Simulation summary

## Mg diffusion in bulk Mo
r2SCAN results
remark: this method missed its lab check
ΔE_sub of Mg relative to the most stable Mg state there: 0.00 eV
relative energy of the substitutional Mg–vacancy pair on Mo sites, referenced to the most stable Mg state there: 2.92 eV